Computed values

| Crystal | Symmetry | Case | Theory | Cr–N nearest-neighbour bond length for charge +2 [Å] | Displacement of Cr from the lattice site in charge state +2 [Å] | Cr–N nearest-neighbour bond length for charge +1 [Å] | Displacement of Cr from the lattice site in charge state +1 [Å] | Cr–N nearest-neighbour bond length for charge 0 [Å] | Displacement of Cr from the lattice site in charge state 0 [Å] |
|---|---|---|---|---|---|---|---|---|---|
| silicon carbodiimide nitride | Aea2, #41 | Cr-on-Si substitution | DD-RSH-CAM | 1.75 | 0.13 | 1.77 | 0.11 | 1.78 | 0.09 |